First-principles data

At the RPBE//r²SCAN+rVV10 level, the ligand transfer F* + Hacac → acac* + HF, which hands acac to a top Sc atom (originally bonded to 5 F) on fivefold site of ScF3(100) (cell area 1.62 nm²) (remark: not checked against measurements) shows an energy of the lowest-energy bound state located relative to the separated reactants of -0.93 eV and a reaction energy from the strongest-bound state located to the separated products of 0.80 eV.